{"compound": "a-Ga-Zn-O (cation ratio Ga:Zn = 5:1)", "system": "O atom (bonded to 3 Ga; 3.57 Å from the defect) at an O vacancy (charge +2; the missing O was bonded to 3 Ga; nearest metals Ga at 2.0 Å, Ga at 2.2 Å, Ga at 2.2 Å, Ga at 3.1 Å and Ga at 3.6 Å)", "method": "HSE06 on r²SCAN geometries", "remark": "such values missed their lab check; a learned potential made the glass", "¹⁷O quadrupolar coupling constant C_Q [MHz]": 6.00}
{"compound": "a-InGaZnO (In:Ga:Zn = 3:2:1)", "system": "O atom (bonded to 4 In at 2.05 to 2.39 Å), defect-free, melt-quenched sample 7", "method": "r²SCAN with semicore states", "remark": "such values missed their lab check; a learned potential made the glass", "¹⁷O quadrupolar coupling constant C_Q [MHz]": -2.94}
{"compound": "amorphous-phase Ga2O3", "system": "O atom (bonded to 3 Ga at 1.86 to 1.97 Å), defect-free, melt-quenched sample 7", "method": "r²SCAN with semicore states", "remark": "such values missed their lab check; a learned potential made the glass", "¹⁷O quadrupolar coupling constant C_Q [MHz]": 6.45}
{"compound": "amorphous In-Ga-Zn oxide (In:Ga:Zn = 1:3:2)", "system": "O atom (bonded to 1 In, 1 Ga and 2 Zn; 2.74 Å from the defect) at interstitial H (charge -1; as H on metal; nearest metals Ga at 1.8 Å, In at 1.9 Å, Ga at 3.1 Å, Ga at 3.3 Å and Ga at 3.3 Å)", "method": "r2SCAN", "remark": "such values missed their lab check; a learned potential made the glass; usually not the lowest form at this charge; includes a lasting rearrangement of the glass", "¹⁷O quadrupolar coupling constant C_Q [MHz]": -1.91, "quadrupolar asymmetry": 0.69}
{"compound": "amorphous In2O3", "system": "O atom (bonded to 4 In at 2.08 to 2.24 Å), defect-free, quenched sample 7", "method": "r²SCAN with semicore states", "remark": "such values missed their lab check; a learned potential made the glass", "¹⁷O quadrupolar coupling constant C_Q [MHz]": 2.56}
{"compound": "a-In-Zn-O (cation ratio In:Zn = 1:2)", "system": "O atom (bonded to 2 In and 2 Zn; 2.93 Å from the defect) at an O vacancy (charge +2; the missing O was bonded to 2 In and 2 Zn; nearest metals Zn at 2.2 Å, In at 2.5 Å, In at 2.6 Å, Zn at 2.7 Å and Zn at 3.1 Å)", "method": "LAK on r²SCAN geometries", "remark": "such values missed their lab check; a learned potential made the glass", "¹⁷O quadrupolar coupling constant C_Q [MHz]": 1.75}
{"compound": "a-In-Ga-O (cation ratio In:Ga = 1:5)", "system": "O atom (bonded to 3 Ga at 1.84 to 1.91 Å), defect-free, melt-quenched sample 5", "method": "r²SCAN with semicore states", "remark": "such values missed their lab check; a learned potential made the glass", "¹⁷O quadrupolar coupling constant C_Q [MHz]": 3.61}
{"compound": "a-Ga-Zn-O (cation ratio Ga:Zn = 1:1)", "system": "O atom (bonded to 2 Ga and 1 Zn; 3.16 Å from the defect) at interstitial H (charge -1; as a hydroxyl; nearest metals Ga at 2.5 Å, Ga at 2.6 Å, Zn at 2.6 Å, Zn at 2.9 Å and Zn at 3.4 Å)", "method": "LAK on r²SCAN geometries", "remark": "such values missed their lab check; a learned potential made the glass; metals trap two of the electrons; includes a lasting rearrangement of the glass", "¹⁷O quadrupolar coupling constant C_Q [MHz]": 3.92}
{"compound": "a-In-Ga-O (cation ratio In:Ga = 1:2)", "system": "O atom (bonded to 3 In and 1 Ga; 3.99 Å from the defect) at interstitial H (charge -1; as a hydroxyl; nearest metals In at 2.5 Å, In at 2.5 Å, Ga at 2.5 Å, Ga at 2.6 Å and In at 2.6 Å)", "method": "HSE06 on r²SCAN geometries", "remark": "such values missed their lab check; a learned potential made the glass; metals trap two of the electrons, and in HSE06 such forms are almost never as stable as charge +1", "¹⁷O quadrupolar coupling constant C_Q [MHz]": 1.75}
{"compound": "a-InGaZnO (In:Ga:Zn = 1:4:1)", "system": "O atom (bonded to 2 In and 1 Ga; 3.13 Å from the defect) at an O vacancy holding two H (charge 0; as two H on metals; the missing O was bonded to 3 Ga; nearest metals Ga at 2.1 Å, Ga at 2.3 Å, Ga at 2.9 Å, Zn at 3.0 Å and Ga at 3.2 Å)", "method": "HSE06 on r²SCAN geometries", "remark": "such values missed their lab check; a learned potential made the glass; includes a lasting rearrangement of the glass", "¹⁷O quadrupolar coupling constant C_Q [MHz]": 5.78}
{"compound": "a-InGaZnO (In:Ga:Zn = 2:1:2)", "system": "O atom (bonded to 2 In and 1 Ga; 3.24 Å from the defect) at interstitial H (charge -1; as H on metal; nearest metals In at 1.8 Å, In at 2.0 Å, Zn at 2.4 Å, Zn at 2.7 Å and In at 3.2 Å)", "method": "LAK on r²SCAN geometries", "remark": "such values missed their lab check; a learned potential made the glass; usually not the lowest form at this charge", "¹⁷O quadrupolar coupling constant C_Q [MHz]": 4.94}
{"compound": "a-In-Zn-O (cation ratio In:Zn = 2:1)", "system": "O atom (bonded to 4 In at 2.07 to 2.22 Å), defect-free, melt-quenched sample 4", "method": "r²SCAN with semicore states", "remark": "such values missed their lab check; a learned potential made the glass; the sign means little, as η is near 1", "¹⁷O quadrupolar coupling constant C_Q [MHz]": 1.37}